DFT results

| compound | system | method | remark | result |
|---|---|---|---|---|
| clean (010)-oriented NiSi surface (Pnma convention, b shorter than a and c) | Cl atom (in Cl4W; bonded to W, and to Si of the surface) of reacted WCl5 (split into Cl4W (on Ni and Si) and Cl (on Si)), 0.89 nm⁻² coverage | r2SCAN+rVV10 | the thin slab distorts; the surface is metastable, as it has a lower form; other products may be lower | bond length Cl-W 2.61 Å; bond length Cl-Si (to the surface) 2.23 Å; height above the adsorbate-free surface's top heavy atom 2.1 Å |
| clean (110) surface of molybdenum | Cl atom (bonded to W) of intact adsorbed WOCl4, 0.89 nm⁻² coverage | r2SCAN+rVV10 | partly dissociated, with a bond stretched by over 18%; at best metastable, as a reacted form is lower | bond length Cl-W 2.35 Å; height above the adsorbate-free surface's top heavy atom 4.3 Å |